First-principles data

Hf3Zr3Ta2N2 (Fmmm)
functional: PET-OMAD-S (machine-learned potential)
lowest optical phonon at the zone centre (negative if imaginary): 20.08 cm⁻¹

WOCl3 (C2/m)
functional: r2SCAN+rVV10
density: 4.707 g/cm³
mean distance to the nearest neighbour: 2.156 Å
lattice constant a: 12.17 Å
lattice constant b: 3.768 Å
lattice constant c: 10.61 Å
β of the conventional cell: 117.3 °